DFT results

formula; space group; case; theory; remark; result
gaseous Zr(OH)3; -; name: trihydroxozirconium; ωB97M-V//ωB97X-D3(BJ); not checked against measurements; "vertical ionization energy 6.50 eV; adiabatic ionization energy 6.32 eV; EA (vertical) 0.09 eV; adiabatic EA 0.22 eV; vertical photodetachment energy of the anion 0.74 eV"
Sb interstitial in a-SiO₂; -; for q = 0, averaged over cells with only the lowest-energy site of each counted; r2SCAN; a learned potential made the glass; "atoms-in-molecules (AIM) charge on Sb 0.42 e; total magnetization 2 Bohr magnetons"
a-SiO₂ surface with OH coverage of 4.1 nm⁻²; -; "etch step (*O)Si(OH)3 + H2O(g) → *OH + Si(OH)4(g) (H2O breaking the last Si-O back bond; once the site has reacted with 2 H2O), scission of the 1.63 Å bond at the Si with starting Si-O bonds of 1.62, 1.63, 1.63 and 1.63 Å, in-plane cell area 1.45 nm²"; HSE06-D3(BJ)//r²SCAN+rVV10 with a CCSD(T) cluster correction; "r2SCAN+rVV10 missed its lab check on barriers; a higher saddle may lie on the way; one patch of a glass that a learned potential made; one site of one small amorphous model; the surface is metastable, as it has a lower form"; "activation energy from the adsorbed state 1.79 eV; ETS (relative to separated reactants) 1.17 eV; reverse barrier from the adsorbed products 1.10 eV"
GeH₄/(2×1)-O/Mo(110) with half a monolayer of threefold-site O; -; 0.89 intact molecules per nm²; r²SCAN+rVV10; at best metastable, as a reacted form is lower in r2SCAN+rVV10; "net QTAIM charge of the adsorbate 0.04 e; change in work function on adsorption (ΔΦ) -0.56 eV"
amorphous Al₂O₃ on an amorphous InGaZn₄O₇ substrate; -; "O atom (bonded to 2 Al at 1.79 to 1.83 Å and 1 Zn at 2.11 Å; 4.1 Å from the defect's centre; 0.6 Å into the amorphous Al2O3 from the interface) at an O vacancy with 2 N in place of 2 O beside it (charge +2; 1.2 Å into the amorphous Al2O3 from the interface) in a stack"; HSE06; "one small model of the interface; includes a wider rearrangement of the stack"; ground-state IAO charge of O -1.05 e
interstitial O₂ molecule in a-InGaZnO of composition In:Ga:Zn = 4:2:3; -; at a site beside a void where it rests at charge 0 as a triplet O2 molecule, with O bonded to Zn at 2.35 Å, and O bonded to Zn at 2.41 Å, Fermi level at the conduction band minimum, against O2 gas; r2SCAN; "a learned potential made the glass; not checked against measurements, and a related check on crystals missed; without dispersion; one site in one model; in a larger cell the conduction band may take its electrons"; energy of formation for charge state -2 1.19 eV
isolated slab with 5 metal-atom layers built from bulk P21/c ZrO₂ in the (111) orientation; -; 4 O replaced by 2 F apiece on each surface per 49 Å² cell; one-shot HSE06 on r²SCAN+rVV10 orbitals and geometries; "not checked against measurements; the k-mesh can miss a band edge"; electron affinity from the bulk CBM, averaged over both surfaces 5.19 eV
NiSi; Pnma; free-standing 1.84 nm thick (010) film, 11 atomic layers, 300 K, current along [001]; RPBE on rescaled r²SCAN geometries; not checked against measurements; "ballistic-limit G/W (chemical potential shift Δμ = -0.2 eV) 9.51 G₀/nm; ballistic-limit G/W (chemical potential shift Δμ = -0.1 eV) 9.53 G₀/nm; ballistic-limit G/W (chemical potential shift Δμ = +0.1 eV) 9.31 G₀/nm; ballistic-limit G/W (chemical potential shift Δμ = +0.2 eV) 9.40 G₀/nm"
amorphous phase of In-Ga-Zn-O with 3:1:1 cation stoichiometry; -; "O atom (bonded to 3 In and 1 Ga; 2.05 Å from the defect) at an O vacancy holding two H (charge +2; as one H on metal and a hydroxyl; the missing O was bonded to 2 In and 2 Zn; nearest metals In at 2.0 Å, Zn at 2.2 Å, In at 2.4 Å, Zn at 2.7 Å and Zn at 3.1 Å)"; r2SCAN; "such values missed their lab check; a learned potential made the glass"; "¹⁷O NMR quadrupolar coupling parameter C_Q 2.89 MHz; EFG tensor asymmetry 0.38"
amorphous In-Ga mixed oxide with a molar In-to-Ga ratio of 1:5; -; "O atom (bonded to 3 Ga; 1.73 Å from the defect) at interstitial H (charge -1; as a hydroxyl; nearest metals Ga at 2.6 Å, Ga at 2.6 Å, Ga at 2.7 Å, Ga at 2.8 Å and Ga at 2.8 Å)"; LAK on r²SCAN geometries; "such values missed their lab check; a learned potential made the glass; metals trap two of the electrons, and in HSE06 such forms are almost never as stable as charge +1; includes a lasting rearrangement of the glass"; ¹⁷O NMR quadrupolar coupling parameter C_Q 3.61 MHz
polar orthorhombic (Pca21) HfO2 with Ti on 6.25% of the cation sites; -; (111) film at +1% biaxial strain, one quasi-random Hf30Ti2O64 cell, lowest unconstrained path found for polarization reversal in 32 formula units; r2SCAN; not checked against measurements; transition-state energy for polarization switching, relative to the initial polar state 32.8 meV per formula unit
first transition state for Sn–O bond cleavage in Sn(OH)₃-OSn(OH)₃ (SnO₂ cluster model) by HCl in water; -; "3 further explicit waters, etchant at 1 mol/L, its parts already together, a path on which the metal first binds the new group; at this point: Sn-Cl forms and H transfer"; ωB97M-V/SMD//B3LYP-D4; -; "Wiberg bond order between the central Sn and the leaving O 0.37; charge of the central Sn in Knizia's intrinsic atomic orbital scheme 1.94 e; IAO charge q(O) of the leaving atom -0.84 e; Wiberg bond order (WBO) of the forming tin–chlorine bond 0.14"
a vacancy of Ta in amorphous Ta40W35Si25; -; mean over sites; PBEsol on r²SCAN geometries; "not checked against measurements; a learned potential made the glass; only 2 sites gave a value; sites were chosen for an easy hop of the host's atom"; formation energy referenced to bulk Ta 2.85 eV
hexagonal silicon carbide (SiC); P6₃mc; substitutional As on the Si site at the (4,4) quadruple Shockley stacking fault on the (0001) plane, 4H, Zhdanov indices toward the Si-face, defect charge +1, vs. its bulk cubic site on the low-energy side of the polar SF; PBEsol on rescaled r²SCAN geometries (VASP); "not checked against measurements; uncertain by about 0.01 eV from the potential step across the fault"; "relative defect energy ΔE at a hexagonal (h) site 0.9 Å from the fault mid-plane towards the anion-polar face 0.130 eV; site energy ΔE in a cubic stacking environment, 1.6 Å from the centre of the planar defect towards the cation-terminated face 0.122 eV; E_site (cubic stacking, 3.5 Å from the fault midplane toward the anion face) 0.089 eV"
amorphous phase of In-Ga-Zn-O with 1:2:1 cation stoichiometry; -; "O atom (bonded to 2 Ga and 1 Zn; 3.11 Å from the defect) at an O vacancy (charge 0; the missing O was bonded to 3 Ga; nearest metals Ga at 1.6 Å, Ga at 1.6 Å, Ga at 2.4 Å, Ga at 3.2 Å and Zn at 3.4 Å)"; r2SCAN; "such values missed their lab check; a learned potential made the glass"; "¹⁷O NMR quadrupolar coupling parameter C_Q 5.46 MHz; EFG tensor asymmetry 0.52"
gas-phase reaction Cu2I2 → 2 CuI; -; -; optB88-vdW//PBE0-D3(BJ); not checked against measurements; ΔHd at 298 K (dissociation) 211.2 kJ/mol
gas-phase dissociative electron attachment e⁻ + SnMe3I → SnMe3⁻ + I; -; -; ωB97M-V//ωB97X-D3(BJ); not checked against measurements; thermochemical threshold at 0 K 1.43 eV
clean, stepped (001) surface of silicon (2×1, SB steps, rebonded edge); -; reaction AsH3(g) → AsH2* + H* (dissociative adsorption) at the two atoms of the upper terrace's last dimer (bare Si and bare Si), lateral cell area of 4.73 nm²; HSE06-D3(BJ)//r²SCAN+rVV10; "not checked against measurements; the steps were kept buckled, though a level form with spins is lower in some methods"; "adsorption energy before reaction (negative if bound) -1.01 eV; reaction energy from separated reactants to product -2.49 eV"
isolated neutral Ni–Ba diatomic system; -; pair energy minus the sum of the isolated-atom energies, lowest state found; scalar-relativistic ωB97M-V; not checked against measurements; "energy relative to the separated atoms at R = 0.3 Å 9388.8 eV; energy relative to the separated atoms at R = 0.35 Å 6305.0 eV; energy relative to the separated atoms at R = 0.4 Å 4424.3 eV; energy relative to the separated atoms at R = 0.45 Å 3117.1 eV; energy relative to the separated atoms at R = 0.5 Å 2223.4 eV; energy relative to the separated atoms at R = 0.6 Å 1215.0 eV"
vapor-phase ligand metathesis of SiHCl₃ with BH₃ giving SiH₂Cl₂ and BH₂Cl; -; -; ωB97X-D3(BJ); -; "ΔS‡(298 K, 1 bar) relative to separated reactants on the singlet surface -145.0 J/(mol K); ZPE correction to the singlet barrier height measured from the isolated reactants 13.7 kJ/mol"
vacant O site with 2 of the surrounding O atoms replaced by 2 N near the SiO₂/InGaZnO₄ interface (both amorphous, model 2); -; distance from interface 1 into the amorphous InGaZnO₄: 2.3 Å; r2SCAN; "one site in one model; a metastable level in HSE06; the glass itself may hold the carrier; the defect moves or rebonds away from this site; includes a wider rearrangement of the stack; an unsure charge correction; its depth differs with its charge; the same calculation in HSE06 missed its lab check"; +2/+1 CTL referenced to the VBM of amorphous InGaZnO₄ 0.73 eV
a-HfO₂ with a surface OH coverage of 6.7 per nm²; -; "HfCl4 adsorbed on a full inhibitor layer of acetic acid (bound by AcOH + OH* → C2H3O2* + H2O; 6.7 per nm²), 1.19 nm² surface unit cell, gas-phase pressure of 10 Pa"; transition-state theory on ωB97M-V//r²SCAN+rVV10; "not checked against measurements; one patch of a glass that a learned potential made; with estimated vibrations"; log₁₀ of the equilibrium fractional surface coverage of the undissociated molecule at 250 °C, reactions excluded -0.1
hydrogenated amorphous silicon carbonitride (SiCN:H) with 39% H (modelled as Si36N22C28H54); -; one NO molecule; r²SCAN on r²SCAN+rVV10 geometries; "not checked against measurements; the glass is a bond-switching model; the search can miss sites where the gas takes an electron or reacts; in some cells the barrier is only a lower bound for its path, or the top is approximate, as no saddle converged"; "median permeation barrier over 5 cells (highest point on the lowest-barrier path through the glass, relative to the free gas) 0.40 eV; median migration energy Em of 5 model cells (deepest site to the peak of the lowest-barrier path across the glass) 0.47 eV"
amorphous phase of In-Ga-Zn-O with 3:2:1 cation stoichiometry; -; O atom (bonded to 3 In and 1 Zn at 1.93 to 2.30 Å), undefected host, quenched structure no. 1; r²SCAN with semicore states; "such values missed their lab check; a learned potential made the glass; the sign means little, as η is near 1"; ¹⁷O NMR quadrupolar coupling parameter C_Q -2.07 MHz
the aqueous cleavage of the Ge-Ge bond of Ge(GeH3)(SiH3)(OH)-GeH3 (a cluster model of SiGe) by F⁻; -; 3 further explicit waters, etchant at 1 mol/L, direct path with no adduct; ωB97M-V/SMD//B3LYP-D4; "this method missed its lab check; ωB97M-V's barriers for Ge and SiGe are far above those from measured etch rates"; "Gibbs free energy of activation ΔG‡ at 25 °C for the greatest climb from the reactants or any previously reached minimum 132.2 kJ/mol; log10 of the per-bond transition state theory rate in s⁻¹ at 25 °C in 1 M etchant -10.4; log k2 (Eyring, per bond, k2 in M⁻¹ s⁻¹, 25 °C, infinite dilution) -10.4"
P-4m2 Si₃Ge with 3.8×10²⁰ Sb atoms/cm³ occupying 3.12% of the Ge positions; -; chemically ordered alloy, periodic neutral impurities, r2SCAN lattice of the undoped host, spin-orbit coupling neglected; r2SCAN; not checked against measurements; "shift of the valence band maximum on doping, referenced to the host atomic cores -0.021 eV; Bloch character retained by the valence band edge 100 %; fraction of the valence band edge state on antimony 1.2 %; change in CBM energy due to doping, with the host atom cores as reference -0.067 eV; Bloch character retained by the conduction band edge 97 %; Sb contribution to the conduction band minimum 4.0 %"
one added water molecule (whole or as two hydroxyls) in amorphous In-Zn oxide (In:Zn = 1:1); -; at a site beside a void where it rests at charge 0 as two hydroxyls, with O bonded to Zn at 1.96 Å, In at 2.11 Å, and O bonded to In at 2.22 Å, In at 2.23 Å, In at 2.55 Å, Fermi level at the conduction band minimum, against water vapour; HSE06; "a learned potential made the glass; not checked against measurements, and a related check on crystals missed; without dispersion; one site in one model"; energy of formation for charge state 0 -0.96 eV
the reaction N2* → 2 N* on Ru(0001) precovered with 5.9 NH per nm²; -; 1.02 nm² cell; optB88-vdW//rev-vdW-DF2; not checked against measurements; ΔE_rxn (species adsorbed separately) -0.56 eV
aqueous cleavage of the Ti-N bond of Ti(NH2)3-NHTi(NH2)3 (a cluster model of a nitrogen-rich nitride of Ti) by H3PO4; -; extra explicit waters: 3, etchant: 1 M, path: new group binds to the metal first; PBE0-D3(BJ)/SMD//B3LYP-D4; "this method missed its lab check; the change with temperature is unreliable; rough, as its top isn't a saddle; the metal has fewer neighbors than in many solids, so may react far more easily than its film; the metal may hold too few waters; ωB97M-V's barriers on metals are below measured ones; forms with a further bridge, which can be much lower, were left out"; "log10 of the per-bond transition state theory rate in s⁻¹ at 80 °C in 1 M etchant 5.3; log10 of the per-bond transition state theory rate in s⁻¹ at 160 °C in 1 M etchant 6.7"
gas-phase dissociative ionization e⁻ + SbH2(SiMe3) → SbH(SiMe3) + H⁺ + 2 e⁻; -; -; CCSD(T)//ωB97X-D3(BJ); not checked against measurements; thermochemical threshold at 0 K 16.37 eV
NH₂/NH-terminated amorphous Si₃N₄ (4.3 NH₂/nm², 4.3 NH/nm²); -; "reaction Mo(CO)6 → MoC6O6(NH2)* (in which the surface's Si-N bond parts, with what it took from the surface in brackets) at a full inhibitor layer of butanoic acid (bound by nPrCOOH + NH2* → C4H7O2* + NH3; 4.3 per nm²), 1.16 nm² surface unit cell, gas-phase pressure of 10 Pa"; transition-state theory on optB88-vdW//r²SCAN+rVV10; "not checked against measurements; an unconfirmed saddle; its edge-sharing tetrahedra may be unusually reactive; one patch of a glass that a learned potential made; the slab has a lower form; with estimated vibrations"; decadic logarithm of the rate coefficient in s⁻¹ for reaction out of the adsorbed state at 250 °C -11.1
gas-phase dissociative ionization e⁻ + YH(vinyl)2 → Y(vinyl)2⁺ + H + 2 e⁻; -; -; ωB97M-V//ωB97X-D3(BJ); not checked against measurements; thermochemical threshold at 0 K 8.46 eV